First-principles data

Compound, Symmetry, System, Functional, Remark, Largest spin moment on one atom [μB]
Mo3Ni2O8, P63mc, "H_O (next to 2 Mo and 2 Ni), on 1 of 16 sublattice sites", r2SCAN+rVV10, "doubtful: the cells may differ in a second way, such as a distortion that only some of them made, so their differences needn't come from the stated change", 1.650
CuSiO3, Pmma, -, LC-ωPBE, not the ground state, 0.741
NaHSe, Ama2, "P_Se, on 1 of 16 sublattice sites", r2SCAN meta-GGA, doubtful: the result may have an error that comes from the set-up or the analysis, 0.115
BaVSn2F8, P-1, "(110) surface, 10.4 Å film", HSE06 hybrid DFT, -, 2.413
Cu2UP2O10, C2/m, -, rVV10+U, "doubtful: the moment doesn't fit the electron count, so bands are partly filled on this k-mesh", 0.594
CrBr2, P42/mnm, -, TM, -, 3.745
hexagonal BiK3, P63/mmc, "Se_Bi, on 1 of 6 sublattice sites", HSE06 hybrid DFT, -, 0.017
TbRbS2, R-3m, -, r2SCAN0, -, 5.884